DFT results

Ag2Sn2SiGeSe8 [C2]
functional: HSE12
remark: doubtful: the cell and its end members may not have kept one structure
enthalpy of mixing ΔH$_{mix}$ from the I$\bar{4}$ end members AgSnSiSe$_4$ and AgSnGeSe$_4$: 0.220 meV atom⁻¹